DFT results

Al3In2P2Sb3 (Cm) by DFT (PBEsol) => atomic volume 27.5 A^3/atom
C2F6Zn (P2_1/c), at 2 gigapascals by DFT-LDA => theoretical Eg (direct) 4.759 eV
intermetallic MgIr2Al2 (Pmmn) by DFT (PBEsol) => formation energy from the elements -0.57 eV/atom
intermetallic Ta2Pb (I4/mmm) by DFT (PBEsol) => atomic volume 19.4 A^3/atom
LiLaSe2 (R-3m) by sX-LDA => theoretical Eg (direct) 2.689 eV, hole conductivity effective mass (directional harmonic mean) 0.637 mₑ
Mg3S4Se2Zn3 (P3m1), +1% strain applied along the [1-100] axis by DFT (r2SCAN) => electron effective mass 0.21 mₑ
ordered Mg0.5Zn0.5Ag2SiS4 (Amm2) by hybrid DFT (HSE06) => theoretical Eg (direct) 2.453 eV
NiAgCu6 (Pmm2) by DFT (r2SCAN) => formation energy from the elements 0.09 eV/atom
Pd5Si2 (palladium silicide) (C2/c), at 8 gigapascals by DFT (r2SCAN) => electronic density of states near the Fermi level (within about 0.4 eV) 0.298 states/eV per atom
intermetallic BaAl4 (I4/mmm), under biaxial strain of +1.5% in the (001) plane by PBEsol+D3 => theoretical bandgap energy 0.00 eV
C22H32Se4 (P-1), in the unit cell of C22H32S4 by r²SCAN+D3(BJ)-ATM (remark: doubtful) => electron effective mass 3.79 mₑ
ordered Sc0.5In0.5N (P3m1), uniaxially strained by -3.6% along [0001], zero transverse strain by DFT (PBEsol) => hole conductivity effective mass (directional harmonic mean) 0.410 mₑ
intermetallic Ru2Ir3Co (Amm2), +2% strain applied along the [100] axis by DFT-LDA => theoretical bandgap energy 0.00 eV
K2AcBiS4 (P2/m) by PET-MAD-S 1.6 (machine-learned potential) => atomic volume 29.1 A^3/atom
La3CoO (lanthanum cobalt oxide) (Pm-3m) by DFT (PBEsol) => atomic volume 23.3 A^3/atom
intermetallic CaAu4Bi4 (I4/m) by DFT (r2SCAN) => formation energy from the elements -0.24 eV/atom